r2SCAN+U gives mullite-type NdMn2O5 an average frequency weighted by the Nd partial VDOS of 150 1/cm, an average frequency weighted by the Mn partial VDOS of 314 1/cm and an average frequency weighted by the O partial VDOS of 453 1/cm. HSE06+SOC gives holes in pyrite-type MgSe2 (Pa-3) a largest ratio of power factor to scattering time at 300 K of 23 ×10¹⁰ W/(m K² s), a largest ratio of power factor to scattering time at 600 K of 47 ×10¹⁰ W/(m K² s) and a largest ratio of power factor to scattering time at 900 K of 65 ×10¹⁰ W/(m K² s).